First-principles data

## Br6InMnV (P312, trigonal)
rMGGAC results
mean density of states in a window of roughly ±0.2 eV centred on E_F: 0.542 states/eV per atom
spin polarization around the Fermi energy: 99.03 %
largest on-site spin moment: 4.492 Bohr magnetons

## SSnTe (C2/m, monoclinic), -1.6% biaxial strain parallel to (100)
rev-vdW-DF2 results
mean density of states in a window of roughly ±0.2 eV centred on E_F: 0.227 states/eV per atom
strain energy per atom: 3.842 meV per atom
average in-plane stress (σ_xx + σ_yy)/2 (tensile > 0): -1.421 GPa

## AlHg3La (I4mm, tetragonal), (001) plane strained biaxially by +1%, remaining dimensions unchanged
r²SCAN+SOC results
mean density of states in a window of roughly ±0.2 eV centred on E_F: 0.410 states/eV per atom
strain energy per atom: 2.318 meV per atom
average in-plane stress (σ_xx + σ_yy)/2 (tensile > 0): 1.522 GPa

## 1T-manganese diselenide, +0.75% biaxial strain parallel to (0001)
rVV10 results
mean density of states in a window of roughly ±0.2 eV centred on E_F: 0.525 states/eV per atom
mean Fermi velocity ⟨v_F⟩: 2.713 10⁵ m/s
spin polarization around the Fermi energy: -18.95 %
largest on-site spin moment: 3.023 Bohr magnetons
strain energy per atom: 0.533 meV per atom
average in-plane stress (σ_xx + σ_yy)/2 (tensile > 0): 0.564 GPa
lab value: unstrained MnSe2 (pyrite, Pa-3): ordered moment 5 μB (for Mn)

## Mg3OsSc2 (P4/mmm, tetragonal)
vdW-DF3-opt1 results
mean density of states in a window of roughly ±0.2 eV centred on E_F: 0.426 states/eV per atom

## MoPd4 (R-3m), +1.5% biaxial strain in the (0001) plane
GGA-PBEsol results
mean density of states in a window of roughly ±0.2 eV centred on E_F: 1.298 states/eV per atom
strain energy per atom: 8.763 meV per atom
average in-plane stress (σ_xx + σ_yy)/2 (tensile > 0): 6.046 GPa

## Ge2Nb2ScY (P4mm, tetragonal)
LDA (VWN) results
mean density of states in a window of roughly ±0.2 eV centred on E_F: 1.071 states/eV per atom

## S4Se2Ti3 (P3m1, trigonal), cell parameters taken from Ge3S4Se2
rVV10 results
mean density of states in a window of roughly ±0.2 eV centred on E_F: 0.246 states/eV per atom

## CoIr2Ni (C2/m, monoclinic)
PBEsol+SOC results
mean density of states in a window of roughly ±0.2 eV centred on E_F: 1.384 states/eV per atom
largest on-site spin moment: 1.580 Bohr magnetons
maximum on-site orbital magnetic moment (absolute value): 0.084 Bohr magnetons

## Hf2Zr3Cu (P4/mmm)
HSE12s+SOC results
mean density of states in a window of roughly ±0.2 eV centred on E_F: 0.890 states/eV per atom

## Heusler Cu2InSc, +1% biaxial strain parallel to (001)
r²SCAN results
mean density of states in a window of roughly ±0.2 eV centred on E_F: 0.352 states/eV per atom
mean Fermi velocity ⟨v_F⟩: 6.197 10⁵ m/s
strain energy per atom: 1.433 meV per atom
average in-plane stress (σ_xx + σ_yy)/2 (tensile > 0): 1.347 GPa

## GeSi2VW2 (Cmmm, orthorhombic)
DFT-LDA results
mean density of states in a window of roughly ±0.2 eV centred on E_F: 0.683 states/eV per atom

## Pd2SrZr (P4/mmm, tetragonal), -0.5% biaxial strain parallel to (001)
MN12-SX results
mean density of states in a window of roughly ±0.2 eV centred on E_F: 0.527 states/eV per atom
mean Fermi velocity ⟨v_F⟩: 5.001 10⁵ m/s

## Au3CuAg2 (C2/m), +3% uniaxial strain along [010]
r²SCAN results
mean density of states in a window of roughly ±0.2 eV centred on E_F: 0.266 states/eV per atom
strain energy per atom: 1.422 meV per atom
applied uniaxial stress (σ > 0 for tension): 1.055 GPa

## C3NbTiW (Cm, monoclinic)
GGA-PBEsol results
mean density of states in a window of roughly ±0.2 eV centred on E_F: 0.661 states/eV per atom
G_H: 140.2 GPa
Young's modulus (Voigt–Reuss–Hill average): 361.9 GPa
isotropically averaged Drude plasma energy: 3.119 eV
direction-averaged ρλ: 12.85 10⁻¹⁶ Ω m²
Poisson's ratio (Voigt–Reuss–Hill average): 0.290

## gamma-magnesium silver antimonide
HSE results
mean density of states in a window of roughly ±0.2 eV centred on E_F: 0.117 states/eV per atom

## D019 WCo3 (P63/mmc), -1% biaxial strain in the (0001) plane
GGA-PBEsol results
mean density of states in a window of roughly ±0.2 eV centred on E_F: 0.780 states/eV per atom
spin polarization around the Fermi energy: 0.03 %
largest on-site spin moment: 0.289 Bohr magnetons
strain energy per atom: 4.666 meV per atom
average in-plane stress (σ_xx + σ_yy)/2 (tensile > 0): -6.787 GPa

## Rh2CuPb (Fm-3m)
SCAN results
mean density of states in a window of roughly ±0.2 eV centred on E_F: 0.382 states/eV per atom
mean Fermi velocity ⟨v_F⟩: 5.361 10⁵ m/s

## BCr2In (P63/mmc, hexagonal)
mBEEF results
mean density of states in a window of roughly ±0.2 eV centred on E_F: 0.469 states/eV per atom
spin polarization around the Fermi energy: 23.84 %
largest on-site spin moment: 1.572 Bohr magnetons

## Ca2LaS3 (P-3m1)
PBEsol+SOC results
mean density of states in a window of roughly ±0.2 eV centred on E_F: 0.260 states/eV per atom

## WGe (P4/nmm)
TPSS results
mean density of states in a window of roughly ±0.2 eV centred on E_F: 0.199 states/eV per atom
mean Fermi velocity ⟨v_F⟩: 4.528 10⁵ m/s

## CoLa2Sn (R3m, rhombohedral), -1.6% biaxial strain parallel to (11-20)
GGA-PBEsol results
mean density of states in a window of roughly ±0.2 eV centred on E_F: 0.881 states/eV per atom
mean Fermi velocity ⟨v_F⟩: 2.475 10⁵ m/s
strain energy per atom: 3.010 meV per atom
average in-plane stress (σ_xx + σ_yy)/2 (tensile > 0): -1.286 GPa

## SrScZn4 (Pmmm)
r²SCAN results
mean density of states in a window of roughly ±0.2 eV centred on E_F: 0.560 states/eV per atom
G_H: 30.25 GPa
Young's modulus (Voigt–Reuss–Hill average): 76.06 GPa
Poisson's ratio (Voigt–Reuss–Hill average): 0.257
longitudinal wave speed c_L in a polycrystal: 4.144 km/s
polycrystalline shear wave velocity: 2.370 km/s

## C6K2RuTi (Fm-3m, cubic)
GGA-PBEsol results
mean density of states in a window of roughly ±0.2 eV centred on E_F: 0.472 states/eV per atom

## Hf2WAl3 (R-3m)
HSE results
mean density of states in a window of roughly ±0.2 eV centred on E_F: 0.439 states/eV per atom
G_H: 105.3 GPa
Young's modulus (Voigt–Reuss–Hill average): 257.2 GPa
C11: 277.6 GPa
C12: 83.11 GPa
C13: 93.87 GPa

## GeSbScTe4 (R3m, rhombohedral)
MS2 results
mean density of states in a window of roughly ±0.2 eV centred on E_F: 0.096 states/eV per atom

## Ba3InO (Pm-3m, cubic)
TM results
mean density of states in a window of roughly ±0.2 eV centred on E_F: 0.994 states/eV per atom

## Ge2Si2TaTi (Amm2, orthorhombic)
HSE results
mean density of states in a window of roughly ±0.2 eV centred on E_F: 0.369 states/eV per atom

## GeTiV (P4/nmm, tetragonal)
optB88-vdW results
mean density of states in a window of roughly ±0.2 eV centred on E_F: 0.568 states/eV per atom

## AgLaNaY (P4mm, tetragonal)
r²SCAN results
mean density of states in a window of roughly ±0.2 eV centred on E_F: 0.986 states/eV per atom
isotropically averaged Drude plasma energy: 2.878 eV
ab-plane unscreened plasma frequency: 3.119 eV
c-axis Drude plasma frequency: 2.322 eV
direction-averaged ρλ: 18.02 10⁻¹⁶ Ω m²
in-plane ρ_0 × λ (⊥ c): 15.47 10⁻¹⁶ Ω m²

## half-Heusler CoMnTe
HSE results
mean density of states in a window of roughly ±0.2 eV centred on E_F: 0.363 states/eV per atom
spin polarization around the Fermi energy: 95.90 %
largest on-site spin moment: 4.281 Bohr magnetons

## Co3Si (Fm-3m, cubic)
LAK results
mean density of states in a window of roughly ±0.2 eV centred on E_F: 0.693 states/eV per atom
mean Fermi velocity ⟨v_F⟩: 3.827 10⁵ m/s
spin polarization around the Fermi energy: -57.34 %
largest on-site spin moment: 1.993 Bohr magnetons